| formula | symmetry | case | theory | remark | lowest photon energy hν with α ≥ 10 μm⁻¹ [eV] | reflectivity R(λ = 589 nm) [%] | real refractive index (589 nm) | absorption index k at 589 nm | real refractive index (193 nm) | absorption index k at 193 nm | experiment |
|---|---|---|---|---|---|---|---|---|---|---|---|
| cubic CaGeS2 | Fd-3m, #227 | - | DD-PBE0 | - | 3.103 | 27.25 | 3.184 | 0.000 | 1.728 | 2.966 | - |
| monoclinic LuMg2SbO6 | C2/m, #12 | - | DFT (r2SCAN) | - | 5.015 | 9.972 | 1.923 | 0.000 | 2.144 | 0.322 | - |
| monoclinic Sb2STe2 | P2/m, #10 | uniaxial strain ∥ [010]: +2% | HLE17 | - | 1.102 | 62.10 | 5.234 | 4.047 | 1.125 | 1.344 | - |
| AuZnI3 | C2/m | on the lattice of InZnI3 | r2SCAN+rVV10 | doubtful: a control may not isolate what it is meant to, or may not be quite as described | 2.848 | 16.65 | 2.379 | 0.000 | 2.128 | 1.206 | - |
| hexagonal lanthanum fluoride | P63/mmc, #194 | uniaxial strain ∥ [0001]: +2% | DFT (LDA) | - | 6.406 | 7.654 | 1.765 | 0.000 | 2.353 | 0.159 | unstrained LaF3 (P-3c1): refractive index = 1.615 (single crystal, at 442 nm, 300 K) |
| orthorhombic cesium lead iodide | Cmcm, #63 | - | mTASK | - | 3.869 | 11.05 | 1.996 | 0.000 | 1.102 | 1.437 | CsPbI3 (phase not stated): refractive index = 2.46 (at 435 nm) |
| tetragonal GaInCu2S4 | I-42m, #121 | - | hybrid DFT (HSE06) | - | 2.748 | 22.42 | 2.774 | 0.243 | 2.496 | 1.553 | - |
| orthorhombic Al2SiO5 | Pnnm, #58 | P = 8 GPa | evGW@r2SCAN | - | 10.41 | 4.455 | 1.535 | 0.000 | 1.606 | 0.000 | Al2SiO5 (andalusite, Pnnm) at ambient pressure: refractive index = 1.638 (single crystal, at 589 nm, mean of principal indices) |
| tetragonal TiHfGe2O8 | I-4, #82 | (001) plane strained biaxially by -0.8% | hybrid DFT (HSE06) | - | 4.475 | 13.54 | 2.165 | 0.000 | 2.598 | 0.704 | - |
| perovskite cesium cadmium fluoride | - | - | hybrid DFT (HSE06) | - | 7.378 | 4.182 | 1.514 | 0.000 | 1.714 | 0.006 | - |
| cubic As4GeS8 | F-43m, #216 | P = 3 GPa | PBE0 | - | 2.971 | 30.49 | 3.466 | 0.000 | 1.897 | 2.347 | - |
| orthorhombic AuSbS2 | Pnma, #62 | - | rev-vdW-DF2 | - | 1.340 | 45.95 | 4.104 | 2.079 | 1.694 | 1.838 | - |